{"compound": "ordered Sr₀.₅Ca₀.₅Ag", "space_group": "Pmma", "system": "v_Sr⁰ center, relative to the pure elements, supercell of 32 atoms", "method": "HSE06", "remark": "doubtful: it includes the strain energy of another functional's geometry", "defect formation enthalpy ΔHf [eV]": 1.8}
{"compound": "MgYAu₂", "space_group": "P4/mmm", "method": "r²SCAN", "length of lattice vector a [Å]": 3.427, "c lattice constant [Å]": 6.915, "crystallographic density Dx [g/cm³]": 10.37, "mean nearest-neighbor separation [Å]": 2.937, "closest atom–atom distance [Å]": 2.894}
{"compound": "Li2LaYTe4", "space_group": "P2/m", "system": "neutral Li-on-Y antisite, 32-atom cell", "method": "r²SCAN", "remark": "doubtful: the moment doesn't fit the electron count, so bands are partly filled on this k-mesh", "total spin moment ms of the cell [μ_B]": 0.987, "largest local magnetic moment (spin contribution) [μ_B]": 0.116}
{"compound": "CaNbO4", "space_group": "P-1", "system": "(110) surface, 11.2 Å film", "method": "TASK", "CBM depth below vacuum [eV]": 2.2}
{"compound": "ordered Ga₀.₅Al₀.₅As", "space_group": "P3m1", "system": "v_Al⁰ center (site 2 of 3), relative to the pure elements, supercell of 36 atoms", "method": "r²SCAN", "remark": "doubtful", "defect formation enthalpy ΔHf [eV]": 4.4}
{"compound": "BaInSb", "space_group": "Pnma", "system": "(100) surface, 8.2 Å film", "method": "mBEEF", "work function φ [eV]": 3.5}
{"compound": "KNaTl₂O₂(010) slab", "space_group": "Cm", "system": "slab thickness = 3.5 Å", "method": "r²SCAN", "calculated band-gap energy [eV]": 2.2}
{"compound": "Ca₃Ga₄Si₂", "space_group": "C2/m", "method": "r²SCAN+D3(BJ)-ATM", "calculated band-gap energy [eV]": 0.0}
{"compound": "ZrNbGa", "space_group": "P4/nmm", "system": "Ga_Zr⁰ center, 24-atom supercell", "method": "r²SCAN", "average outward relaxation of the first-neighbor shell around the defect [Å]": 0.031, "max. displacement of host atoms [Å]": 0.045}
{"compound": "In₄Al₂P₃As₃", "space_group": "P3m1", "system": "Si_Al center (site 1 of 2), substitution level 1/8", "method": "r²SCAN+rVV10", "remark": "doubtful: the moment doesn't fit the electron count, so bands are partly filled on this k-mesh", "total spin moment ms of the cell [μ_B]": 0.556, "largest local magnetic moment (spin contribution) [μ_B]": 0.117}
{"compound": "SrCaNi3", "space_group": "P3m1", "system": "(11-20) surface, 4.0 Å film", "method": "WC", "remark": "doubtful: it includes the strain energy of another functional's geometry", "surface energy γ [J/m²]": 1.3}
{"compound": "Hf₂NbS₃Te₃", "space_group": "P3m1", "system": "v_Te⁰ center (site 3 of 3), 36-atom supercell", "method": "r²SCAN+D3(BJ)", "average outward relaxation of the first-neighbor shell around the defect [Å]": -0.069, "max. displacement of host atoms [Å]": 0.094}
{"compound": "MgCd4S3Te2", "space_group": "I-4m2", "system": "(100) surface, 4.3 Å film", "method": "PBEsol", "CBM depth below vacuum [eV]": 3.9}
{"compound": "Ti₃V₂Mo", "space_group": "Cmmm", "method": "HISS", "remark": "not the ground state; doubtful", "near-Fermi-level density of states (DOS, window half-width ≈ 0.4 eV) [states/eV per atom]": 0.712}
{"compound": "Fe₅MnCoNi₅", "space_group": "Cm", "method": "HSE06", "remark": "doubtful: it includes the strain energy of another functional's geometry", "enthalpy of formation [eV/atom]": -0.1}
{"compound": "Mg₆Ag₅Sn", "space_group": "C2/m", "system": "v_Ag⁰ center (site 3 of 3), relative to the pure elements, supercell of 24 atoms", "method": "r²SCAN", "defect formation enthalpy ΔHf [eV]": 0.5}